Computed values

With r2SCAN, we obtain for tetragonal LiPbSb [P4/nmm] a ΔHf of -0.39 eV per atom.
Calculations on orthorhombic Mo2PtNi [Pmmm] with PBEsol yield a ΔHf of -0.17 eV per atom.
With r²SCAN+SOC, we obtain for tetragonal Ti4P5 [I4/m] a ΔHf of -1.03 eV per atom.
With PBEsol, we obtain for Zr5NbAu2 [P-4m2] a ΔHf of -0.36 eV per atom.